Simulation summary

At the ωB97M-V//ωB97X-D3(BJ) level, the gas-phase ion-pair formation e⁻ + Rh(iPr-amd)(CO) → Rh(iPr-amd)⁻ + CO⁺ + e⁻ (iPr-amd: N,N'-diisopropylacetamidinato) (remark: not checked against measurements; a ground state's spin is unsure) shows a thermochemical threshold Eth(0 K) of 16.06 eV.
According to r2SCAN-D4//ωB97X-D3(BJ), the dissociative attachment process e + SbH2Br → Br⁻ + SbH2 in the gas phase (remark: not checked against measurements) has a thermochemical threshold Eth(0 K) of -0.62 eV.
At the PBE0-D3(BJ)//ωB97X-D3(BJ) level, the gas-phase dissociative electron attachment e⁻ + SiMe2F2 → SiMe2F⁻ + F (remark: not checked against measurements) shows a thermochemical threshold Eth(0 K) of 5.74 eV.
According to ωB97M-V//ωB97X-D3(BJ), the dissociative attachment process e + CH2I → I⁻ + CH2 in the gas phase (remark: not checked against measurements) has a thermochemical threshold Eth(0 K) of -0.19 eV.